[r²SCAN] amorphous phase of InGaZnO₄ (270 K/ps quench), O atom (bonded to 3 In and 1 Zn; 3.75 Å from the defect) at interstitial H (charge -1; as a hydroxyl; nearest metals Zn at 2.6 Å, Zn at 2.7 Å, Zn at 2.8 Å, In at 2.9 Å and In at 3.3 Å) (remark: such values missed their lab check; a learned potential made the glass; metals trap two of the electrons, and in HSE06 such forms are almost never as stable as charge +1; includes a lasting rearrangement of the glass; the sign means little, as η is near 1): ¹⁷O quadrupole coupling C_Q (eQV_zz/h) = 1.93 MHz, asymmetry parameter of the nuclear quadrupole interaction = 0.94
[r2SCAN+rVV10] calcium-doped tetragonal ZrO₂ (space group P42/nmc) with Ca on 3.12% of its cation sites and compensating vacancies on 1.56% of its O sites, in-plane cell vectors of the polar phase's (001) plane scaled by -1% biaxial strain, own orientation of lowest energy, one special quasi-random Zr₃₁CaO₆₃ cell (remark: not checked against measurements): calculated energy band gap (counting any defect levels) = 4.4 eV